Calculated properties

1. tetragonal Mn$_6$AgNi (P4/mmm, no. 123): MACE-MPA-0 (machine-learned potential) lowest optical-branch frequency at the BZ center (negative for an imaginary mode) 97.47 cm^-1
2. monoclinic Co$_2$Ag$_3$Al (P2/m, no. 10): PET-OMat-S (machine-learned potential) lowest optical-branch frequency at the BZ center (negative for an imaginary mode) 46.28 cm^-1
3. orthorhombic GeZrO$_3$ (Amm2, no. 38): SevenNet-l3i5 (machine-learned potential) lowest optical-branch frequency at the BZ center (negative for an imaginary mode) -199.9 cm^-1
4. Rb4ZrSe4 (P-43m): GGA-PBEsol lowest optical-branch frequency at the BZ center (negative for an imaginary mode) 27.07 cm^-1
5. GaAlNP (P3m1): LDA lowest optical-branch frequency at the BZ center (negative for an imaginary mode) 63.74 cm^-1
6. In2PAs (P-4m2), at 2 GPa: SevenNet-l3i5 (machine-learned potential) lowest optical-branch frequency at the BZ center (negative for an imaginary mode) 60.03 cm^-1
7. orthorhombic ordered GeS$_{0.5}$Se$_{0.5}$ (Pmn2$_1$, no. 31): rev-vdW-DF2 lowest optical-branch frequency at the BZ center (negative for an imaginary mode) 35.25 cm^-1
8. CuAu-I-type GaSb$_{0.5}$As$_{0.5}$, (110) plane strained biaxially by +0.8%: GGA-PBE lowest optical-branch frequency at the BZ center (negative for an imaginary mode) 61.20 cm^-1